Simulation summary

r2SCAN gives SnCdSSe (R3m, No. 160) a density of 5.947 g/cm³, a mean distance to the nearest neighbour of 2.830 Å, a lattice constant a of 4.087 Å, a lattice constant c of 19.82 Å and a mean distance from the Cd site to its 6 nearest neighbours of 2.819 Å.
PBEsol predicts that Ta$_{4}$C$_{3}$Si (P6$_{3}$/mmc, No. 194) has a density of 13.38 g/cm³, a mean distance to the nearest neighbour of 2.250 Å, a lattice constant a of 3.159 Å, a lattice constant c of 22.63 Å and a mean distance from the Ta site to its first shell of neighbours of 2.209 Å.
PBE gives iron monoantimonide (P6$_{3}$/mmc, No. 194) (remark: not the ground state) a density of 8.427 g/cm³, a mean distance to the nearest neighbour of 2.570 Å, a lattice constant a of 4.017 Å, a lattice constant c of 5.010 Å and a mean distance from the Fe site to its 8 nearest neighbours of 2.603 Å. In the lab, it shows a density of 8.05 g/cm³ (hexagonal, X-ray diffraction) and a = 4.06, c = 5.13 Å (NiAs type).
PBEsol gives RuCoIrTiSi$_{8}$ (Pmm2, No. 25) a density of 6.052 g/cm³, a mean distance to the nearest neighbour of 2.396 Å, a lattice constant a of 3.873 Å, a lattice constant b of 6.726 Å, a lattice constant c of 6.580 Å and a mean distance from the Ti site to its 8 nearest neighbours of 2.641 Å.